Computed values

crystal & method & remark & thermochemical onset at 0 K [eV] \\
\hline
gas-phase dissociative electron attachment e⁻ + SiMe2(OH)2 → SiMe(OH)2⁻ + CH3 & ωB97M-V//ωB97X-D3(BJ) & not checked against measurements & 2.99 \\